With DFT (r2SCAN), we obtain for the (001) surface of YPd2Ga (Pnma) (8.3 Å film) a mean NN distance of 2.619 Å, a slab thickness between the outermost nuclei of 7.335 Å and a minimum interatomic distance of 2.484 Å.
Calculations on the (10-10) surface of Sc4RhPt2Zn (R-3m) (4.0 Å film) with DFT (r2SCAN) yield a mean NN distance of 2.589 Å, a slab thickness between the outermost nuclei of 3.547 Å and a minimum interatomic distance of 2.475 Å.
Calculations on the (100) surface of BaCu2GaS4 (I-42m) (15.8 Å film) with DFT (r2SCAN) yield a mean NN distance of 2.373 Å and a minimum interatomic distance of 2.200 Å.
Calculations on the AuPdZr4 (110) surface (P4/mmm) (9.3 Å film) with DFT (r2SCAN) yield a mean NN distance of 2.831 Å, a slab thickness between the outermost nuclei of 6.944 Å and a minimum interatomic distance of 2.712 Å.
With DFT-PBEsol, we obtain for a (010) film of KCNS (about 13 Å thick, with Se for the outermost S) a mean NN distance of 1.722 Å, a geometric thickness (center to center of the outermost atoms) of 12.40 Å and a first-neighbor distance from a substitutional site to the film's host atoms of 1.780 Å.
Calculations on a (001) film of TiCoGa2 (about 9 Å thick (on the ordered crystal's own axes), with Si for the outermost Ga) with DFT-PBEsol yield a mean NN distance of 2.345 Å, a geometric thickness (center to center of the outermost atoms) of 8.251 Å and a first-neighbor distance from a substitutional site to the film's host atoms of 2.263 Å.
Calculations on the ordered CdS0.5Te0.5 (11-20) surface (R3m) (6.5 Å film) with DFT (r2SCAN) yield a mean NN distance of 2.573 Å, a slab thickness between the outermost nuclei of 5.075 Å and a minimum interatomic distance of 2.470 Å.
With DFT (r2SCAN), we obtain for the (010) surface of Hf2ZrIn3 (Cmmm) (13.1 Å film) a mean NN distance of 3.088 Å, a slab thickness between the outermost nuclei of 11.26 Å and a minimum interatomic distance of 3.059 Å.
With DFT (r2SCAN), we obtain for the (001) surface of BaPdGe (P213) (13.5 Å film) a mean NN distance of 2.667 Å, a slab thickness between the outermost nuclei of 11.98 Å and a minimum interatomic distance of 2.388 Å.
With DFT (r2SCAN), we obtain for the Sc5S6 (010) surface (C2/m) (16.3 Å film) a mean NN distance of 2.545 Å, a slab thickness between the outermost nuclei of 14.93 Å and a minimum interatomic distance of 2.454 Å.
With hybrid DFT (HSE06), we obtain for the Bi2SSe2 (001) surface (Pnma) (5.8 Å film) a mean NN distance of 2.609 Å, a slab thickness between the outermost nuclei of 4.174 Å and a minimum interatomic distance of 2.515 Å.
With DFT-PBEsol, we obtain for the Eu2PI (11-20) surface (R-3m) (8.5 Å film) a mean NN distance of 2.912 Å, a slab thickness between the outermost nuclei of 6.608 Å and a minimum interatomic distance of 2.793 Å.
With hybrid DFT (HSE06), we obtain for the Zn2SnRb2Te4 (010) surface (C2/m) (4.4 Å film) a mean NN distance of 2.812 Å, a slab thickness between the outermost nuclei of 2.318 Å and a minimum interatomic distance of 2.523 Å.
Calculations on the GaAuZr4N2 (11-20) surface (P-6m2) (6.5 Å film) with DFT (r2SCAN) yield a mean NN distance of 2.287 Å, a slab thickness between the outermost nuclei of 5.187 Å and a minimum interatomic distance of 2.065 Å.
With hybrid DFT (HSE06), we obtain for the ordered Cd0.4Hg0.4Zn0.2S (010) surface (Cm) (4.1 Å film) a mean NN distance of 2.383 Å, a slab thickness between the outermost nuclei of 2.631 Å and a minimum interatomic distance of 2.258 Å.
Calculations on the UCs2O4 (100) surface (I4/mmm) (6.6 Å film) with hybrid DFT (HSE06) yield a mean NN distance of 2.275 Å, a slab thickness between the outermost nuclei of 4.468 Å and a minimum interatomic distance of 1.819 Å.